MoO$_{2}$Br$_{2}$* → MoO$_{2}$Br* + Br* on Mo(110) with 5.3 × 10¹⁴ Br atoms/cm² present beforehand, surface cell area 1.12 nm² / optB88-vdW//rev-vdW-DF2 (remark: the same calculation in rev-vdW-DF2 missed its lab check on clean surfaces' barriers; the barrier may be too high, as the path starts above the reactants' lowest state; the layer rearranges into a higher form than its reference, and a lower one may exist) / transition-state level on the energy profile, with the gas-phase reactant as zero -3.06 eV / transition-state destabilization relative to the clean surface, both energies referenced to the gas (positive = less stable) 2.06 eV
Σ5 (670)/(9-20)[001] asymmetric tilt grain boundary in fcc Cu / r2SCAN + Landauer transport (remark: this method missed its lab check) / specific resistance 0.196 fΩ m² / average reflection probability R for electrons incident from the (670) grain 19.8 % / average reflection probability R for electrons incident from the (9$\bar{2}$0) grain 17.1 % / area-normalised Landauer conductance, G/A 0.9397 ×10¹⁵ S/m²
amorphous Ga-Zn oxide (Ga:Zn = 1:1), O atom (neighbours Ga at 1.81 Å (which has 4 O), Zn at 1.86 Å (3 O), Zn at 1.96 Å (4 O); 2.75 Å from the defect) at an O vacancy holding one H (charge +1; as H on metal; the missing O was bonded to 2 Ga and 2 Zn; nearest metals Ga at 1.8 Å, Zn at 2.0 Å, Ga at 2.5 Å, Zn at 2.7 Å and Zn at 2.9 Å) / r²SCAN (remark: such values missed their lab check; a learned potential made the glass) / electric quadrupole coupling constant C_Q of the O-17 nucleus 5.35 MHz / electric-field-gradient (EFG) asymmetry η 0.54
HF on the monoclinic HfO$_{2}$($\bar{1}$11) facet, hydroxylated with 2.3 terminal and 2.3 bridging OH per nm² and carrying 2.3 H$_{2}$O per nm², coverage 0.76 per nm², reacted: split into F (on Hf) and H (on O), 1 F-H bond opened / rev-vdW-DF2//r2SCAN+rVV10 (remark: not checked against measurements; other products may be lower) / reactive adsorption energy from the gas (negative if exothermic) -1.57 eV